hexagonal MoReS2Te2 in P-6m2, hexagonal by PBE+D3(BJ) => E_f -0.38 eV per atom
rhombohedral ScTaC2 in R-3m, rhombohedral by revPBE => E_f -0.77 eV per atom
tetragonal Cu3Au5 in I4/mmm, tetragonal by GGA-PBEsol => E_f -0.02 eV per atom
trigonal FeMo2 in P-3m1, trigonal, P-3m1 ordering, 67% unlike pairs by LDA (remark: doubtful: it includes the strain energy of another functional's geometry) => E_f 0.15 eV per atom
monoclinic Ga3SbSe3Te3 in Cm, monoclinic by GGA-PBE (remark: doubtful: it includes the strain energy of another functional's geometry) => E_f -0.28 eV per atom
orthorhombic Ga2NCl in Pmn2_1, orthorhombic by rev-vdW-DF2 => E_f -0.44 eV per atom
HfSi3O8 in P3m1 by SevenNet-0 (machine-learned potential) => E_f -2.93 eV per atom
monoclinic Cd6SSe5 in Cm, monoclinic by PET-OMAD-S (machine-learned potential) => E_f -0.57 eV per atom
PbSnCSe in P3m1 by GGA-PBE (remark: doubtful: it includes the strain energy of another functional's geometry) => E_f 0.51 eV per atom
cubic Hf4C3N in Pm-3m, cubic by MACE-MPA-0 (machine-learned potential) => E_f -1.29 eV per atom
CaCu5-type YCo5 by GGA-PBEsol => E_f -0.08 eV per atom
orthorhombic Pb2RuSnO6 in Pmm2, orthorhombic by vdW-DF-cx (remark: doubtful: it includes the strain energy of another functional's geometry) => E_f -1.27 eV per atom
6H-SiC in P63mc by GGA-PBE (remark: doubtful: it includes the strain energy of another functional's geometry) => E_f -0.27 eV per atom; vs expt.: formation enthalpy = -65.2 kJ/mol (6H, 298 K)
Pt4GeSi in Pmc21 by GGA-PBEsol => E_f -0.51 eV per atom
orthorhombic YAl3N4 in Cmmm, orthorhombic by MACE-MPA-0 (machine-learned potential) => E_f -1.18 eV per atom
cubic ScAlO3 in Pm-3m, cubic by GGA-PBEsol => E_f -3.14 eV per atom
Mn6AlBSb in P-6 by GGA-PBEsol => E_f -0.02 eV per atom
trigonal Sc2Ge2Se5 in P-3m1, trigonal by r2SCAN+rVV10 => E_f -1.12 eV per atom
AgCu2Sn in Pmmn by PET-OMat-S (machine-learned potential) => E_f 0.04 eV per atom
orthorhombic IrAgCu2 in Pmm2, orthorhombic by PET-OMat-S (machine-learned potential) => E_f 0.24 eV per atom
cubic Ti3CoSi8 in Pm-3m, cubic by LDA (remark: doubtful: it includes the strain energy of another functional's geometry) => E_f -0.20 eV per atom
La2FeVO6 in P4/mmm by GGA-PBEsol => E_f -2.77 eV per atom
tetragonal CsPbHBr2 in P4/mmm, tetragonal by SevenNet-l3i5 (machine-learned potential) => E_f -0.95 eV per atom
In2Ga3N5 in R3m by GGA-PBEsol => E_f -0.27 eV per atom